diamond-cubic germanium (Fd-3m), substitutional Na (NaGe), charge state -3, Na relaxed off-center, resembling an interstitial–vacancy pair by DFT-r2SCAN -> d(Na–Ge) for the nearest Ge atom among the neighbours of Na and of its original site 2.76 Å, length of each of the 2nd through 3rd shortest Na–Ge contacts, counting neighbors of Na and of its unrelaxed position 2.78 Å, distance r(Na–Ge) to the 4th nearest Ge (counting atoms neighbouring Na or its site before relaxation) 2.80 Å, distance r(Na–Ge) to the 5th nearest Ge (counting atoms neighbouring Na or its site before relaxation) 3.18 Å, length of the 6th to 7th shortest Na···Ge contacts among Ge atoms neighboring Na or its site before relaxation 3.24 Å